Computed values

formula & space group & system & method & result & measured \\
\hline
Mn3C2 & R-3c & (01-12) surface & RPBE & RPBE-calculated carbon adsorption energy ΔE_C* 2.25 eV & - \\
CaMoO$_{4}$ (calcium molybdenum oxide) & P4/nbm & - & DFT (r2SCAN) & elastic shear modulus 40 GPa; Young's modulus E 104 GPa & CaMoO4 (I41/a): Young's modulus = 103 GPa; CaMoO4 (tetragonal, I41/a): shear modulus = 40 GPa (single crystal, 298 K, Hill average of single-crystal constants, adiabatic, ultrasonic pulse) \\